DFT results

compound & symmetry & theory & result \\
\hline
YFeTl$_5$ & #139 & MACE-MPA-0 (machine-learned potential) & enthalpy of formation 0.1 eV/atom \\
Cu$_2$GeAs$_2$ & #122 & MS2 & enthalpy of formation 0.2 eV/atom \\
ordered In$_{0.5}$Ga$_{0.5}$P$_{0.5}$Sb$_{0.5}$ & #115 & PET-MAD-S 1.6 (machine-learned potential) & G$_{Hill}$ 29.38 GPa; Young's modulus (Voigt–Reuss–Hill average) 74.96 GPa; elastic constant C$_{11}$ 98.81 GPa; elastic constant C$_{12}$ 24.71 GPa; elastic constant C$_{13}$ 42.40 GPa; elastic constant C$_{33}$ 85.09 GPa \\
FeRh$_2$Al$_4$ & #139 & r²SCAN-L & N(E) within ~0.2 eV of E$_F$ 0.401 states/eV per atom \\